crystal  symmetry  system  theory  surface formation energy [J/m^2]
Si2BSb  I-42d  (101) surface, another cut  DFT-r2SCAN  1.2
hafnium vanadium nitride Hf3V3N  Fd-3m, cubic  (111) surface  r2SCAN+rVV10  2.2